Calculated properties

SiCl on Mo(111); rev-vdW-DF2; shortest bond from adsorbate Si to surface Mo 2.56 Å; Si-Cl bond length within the adsorbate 2.15 Å
clean beta-phase Si3N4(10-10) substrate after HF adsorption, not dissociated, surface concentration 0.76E14 cm-2; rev-vdW-DF2//r²SCAN+rVV10 (remark: not checked against measurements; at best metastable, as a reacted form is lower in r2SCAN+rVV10); adsorption energy (negative if bound) -0.58 eV
O2 on clean C54-TiSi2(001), coverage 0.64 per nm², reacted: split into 2 × O (on Si and Ti), 1 O-O bond opened; RPBE (remark: not checked against measurements; the thin slab distorts; the surface is metastable, as it has a lower form; other products may be lower); reactive adsorption energy from the gas (negative if exothermic) -7.11 eV
Si–N scission by HF2⁻(aq) at Si(OH)2-NH in cyclo-Si(OH)2NH(SiH2NH) (Si3N4 cluster model), associative attack at 1 molar etchant, with 3 more water molecules included explicitly; ωB97M-V/SMD//B3LYP-D4 (remark: this method missed its lab check; the change with temperature is unreliable; ωB97M-V's Si-N barriers are far below those from measured etch rates); Gibbs energy barrier at 80 °C (largest rise from the reactants or any minimum reached first) 50.1 kJ/mol; log10 of the Eyring rate per bond in s⁻¹ (80 °C, 1 mol/L of etchant) 5.5
amorphous indium gallium oxide with an atomic In:Ga ratio of 1:1, O atom (bonded to 4 In at 2.12 to 2.35 Å), no defects, quench #1; r2SCAN meta-GGA (remark: such values missed their lab check; a learned potential made the glass; the sign means little, as η is near 1); quadrupole coupling C_Q of ¹⁷O 2.48 MHz; field-gradient asymmetry η 0.94
a shorted capacitor of wurtzite Al0.67Sc0.33N (0001) between C-ended TaC(111) electrodes, 8 cation planes thick, ordered alloy with zigzag chains of the rarer cation, rock-salt TaC strained to fit the film, abrupt single-domain model; PBEsol on r²SCAN+rVV10 geometries (remark: the same calculation in r2SCAN+rVV10 missed its lab check; includes any change in the interface's bonding); change in the electron barrier on polarization switching (pointing away from the electrode minus toward it) -0.37 eV
hydroxylated monoclinic HfO2(001), with 7.6 bridging OH per nm², etch step *Hf + *OH + HBr(g) → *Hf-Br + H2O(g) (HBr turning OH into H2O), 1.06 nm² cell; rev-vdW-DF2//r²SCAN+rVV10 (remark: not checked against measurements); adsorption energy before reaction (negative if bound) -0.33 eV; reaction energy (from the separated reactants to the separated products) 0.15 eV
Si44N62H26 model of a-SiN:H with 20% hydrogen content, one CH4 molecule, at the transition state in the bottleneck of one simulation cell, within a ring of 6 Si and 6 N, centered 0.89 Å from the nearest atom of the unperturbed glass, shortest contact H···N 1.86 Å; r²SCAN+rVV10 (remark: the glass is a bond-switching model); harmonic wavenumber of the guest with the glass held still (13th highest mode) 450 cm-1; harmonic wavenumber of the guest with the glass held still (14th highest mode) 350 cm-1
interstitial H in amorphous In-Ga-Zn-O with an In:Ga:Zn atomic ratio of 10:1:1, site average; HSE06 (relaxed in HSE06) (remark: a learned potential made the glass; not checked against measurements; the RPA puts such levels lower in energy; some of its traps are shallow in r2SCAN, and may ionise in a larger cell); transition level below conduction band (+1/-1, after any downhill hop at each charge) -1.09 eV
the gas-phase ion-pair formation e⁻ + ZnH(SMe) → Zn(SMe)⁺ + H⁻ + e⁻; ωB97M-V//ωB97X-D3(BJ) (remark: not checked against measurements); thermochemical threshold energy at 0 K 10.35 eV
the gas-phase ion-pair formation e⁻ + AcOtBu → (CH3)3COC(O)CH2⁺ (rearranged) + H⁻ + e⁻, parent molecule: tert-butyl acetate; ωB97M-V//ωB97X-D3(BJ) (remark: not checked against measurements); thermochemical threshold energy at 0 K 11.24 eV
the reaction SiH2CH2CHCH2* → SiHCH2CHCH2* + H* on Co/Si-terminated CoSi2(110); harmonic transition-state theory on RPBE//rev-vdW-DF2 (remark: the surface itself rearranges); log10 of the backward rate constant in s⁻¹ (300 °C, per site at unit coverages) 9.8
an adlayer of NH2 on Hf/N-terminated HfN(100), 1.03 nm² cell; rev-vdW-DF2 (remark: the surface itself rearranges; the program warned about an electronic state); work function (12.7 per nm²) 2.50 eV; mean Bader charge per adsorbate (12.7 per nm²) -0.59 e; work function (13.6 per nm²) 2.76 eV; mean Bader charge per adsorbate (13.6 per nm²) -0.58 e; work function (14.6 per nm²) 2.67 eV; mean Bader charge per adsorbate (14.6 per nm²) -0.57 e
amorphous Ga2O3 (a-Ga2O3), O atom (bonded to 3 Ga; 3.04 Å from the defect) at an O vacancy holding one H (charge +1; as H on metal; the missing O was bonded to 3 Ga; nearest metals Ga at 1.8 Å, Ga at 1.8 Å, Ga at 2.6 Å, Ga at 3.1 Å and Ga at 3.4 Å); r2SCAN meta-GGA (remark: not checked against measurements; a learned potential made the glass; without the cell's charged background, about 0.2 eV higher per unit of positive charge; with the core hole its sign may differ); initial-state O 1s binding-energy shift (relative to its element's mean in the defect-free film) 0.80 eV; initial-state O 1s binding-energy shift (relative to the same atom without the defect) 0.06 eV
the reaction SiH* → H* + Si* on Si-terminated IrSi(011) (axes b < a < c); rev-vdW-DF2 (remark: this method missed its lab check; no saddle, as the path falls straight to the products); energy of the proposed path's top above the adsorbed reactant 0.27 eV
OH-terminated amorphous TiO2 (4.1 OH nm⁻²), HfCl4 adsorbed on a full inhibitor layer of pyridine (bound by pyridine + H* → C5H6N*; 1.4 per nm²), 1.46 nm² supercell; transition-state theory on rev-vdW-DF2//r²SCAN+rVV10 (remark: not checked against measurements; one patch of a glass that a learned potential made; the reference layer relaxed to a lower form; with estimated vibrations); Arrhenius activation energy of molecular desorption (250 °C) 1.31 eV; log10 of the rate constant of molecular desorption in s⁻¹ (150 °C) 2.2; log10 of the rate constant of molecular desorption in s⁻¹ (250 °C) 5.2; log10 of the rate constant of molecular desorption in s⁻¹ (350 °C) 7.2
Sn on pristine free-standing 1L h-BN (single atom); r²SCAN+rVV10 (remark: this method missed its lab check); binding energy (at its deepest site, against the free atom, positive if bound) 0.56 eV; energy relative to the free atom (at the transition state for passing through) 8.25 eV; energy relative to bulk Sn (at its deepest site) 2.84 eV; energy relative to bulk Sn (at the transition state for passing through) 11.64 eV
bare Ru(0001) slab, reaction HfCp(NMe2)3 → Hf(C5H5)(NMe2)2* + NMe2* (HfCp(NMe2)3 = (cyclopentadienyl)tris(dimethylamido)hafnium) at a full inhibitor layer of pyridine (bound by pyridine → pyridine*; 2.5 per nm²), 1.57 nm² supercell; rev-vdW-DF2//r²SCAN+rVV10 (remark: not checked against measurements; the inhibitors move aside, over an unknown barrier); transition-state energy (relative to the separated reactants) 1.07 eV; activation barrier (from the adsorbed state) 1.88 eV; shift of the transition-state energy by the inhibitor (inhibited less uninhibited surface, each at its best site) 2.84 eV; reaction energy (from the separated reactants to the adsorbed products) 0.13 eV
NH2-terminated α-cristobalite SiO2(101) (4.9 NH2/nm²), N atom (in C9H24HfN3; bonded to 2 C and Hf; accepting an H bond from N) of the adsorbed product of the step N-H* + Hf(NEtMe)4 → N-Hf(NEtMe)3* + HNEtMe, adsorbed at an areal density of 0.61/nm²; r²SCAN+rVV10 (remark: one of several forms of this termination; the surface is metastable, as it has a lower form; the product may have lower forms); bond length N-C 1.46 Å; bond length N-Hf 2.06 Å; hydrogen-bond length from H to its acceptor (accepted from N) 2.09 Å; height above the adsorbate-free surface's top heavy atom 2.2 Å
rutile TiO2 with 2 Sc_Ti and 1 V_O per 8-f.u. cell, lowest-energy configuration found, (101) film epitaxially strained to MoO2, space group P1, ideal rutile axes, single domain at 0 K and constant strain; DFT (PBEsol) (remark: the same calculation in r2SCAN+rVV10 missed its lab check; undoped rutile TiO2 comes out much too soft); mean static permittivity 45.6; static permittivity normal to the film 39.5; static permittivity along a 46.2; static permittivity along b 49.7; static permittivity along c 40.8
TaRhP (No. 62), DFT-r2SCAN optimised structure, b_0 < a_0 < c_0; LAK; ballistic conductance per area (across the (111) plane) 0.470 ×10¹⁵ S/m²
amorphous oxide with a metal composition of In:Ga:Zn = 5:1:3, O atom (bonded to 3 In and 1 Zn; 2.96 Å from the defect) (the higher in coupling of 2 such) at an O vacancy holding one H (charge -1; as H on metal; the missing O was bonded to 1 Ga and 2 Zn; nearest metals In at 1.6 Å, In at 1.8 Å, Zn at 1.9 Å, Zn at 3.5 Å and In at 3.6 Å); HSE06 on r²SCAN geometries (remark: such values missed their lab check; a learned potential made the glass; it may ionize in a larger cell; metals trap two of the electrons, and in HSE06 such forms are almost never as stable as charge +1); quadrupole coupling C_Q of ¹⁷O 2.94 MHz
C4* (star) → CCC* + C* on NbSi2(10-12) (Si-terminated), star-C4: three bare carbon atoms around a fourth; RPBE//rev-vdW-DF2 (remark: not checked against measurements; the surface itself rearranges); reaction energy (each species adsorbed separately) 0.15 eV
R3m-phase InGaZnO4 doped on the In site at Hf/(Hf + In) = 11.1 at.% (1.4×10²¹ Hf atoms/cm³), host crystal with unmixed Ga and Zn layers at its undoped r2SCAN lattice constants, regularly spaced neutral dopants on sites with mirror symmetry only, without spin-orbit effects; TASK on r²SCAN geometries (remark: not checked against measurements; another form is close in energy, and other methods may prefer it); Fermi level above the conduction band edge (undoped host with as many electrons in jellium) 1.262 eV